First-principles data

Calculations on LiMn2F6 in Cmmm with r²SCAN+U yield a formation energy of -2.93 eV per atom.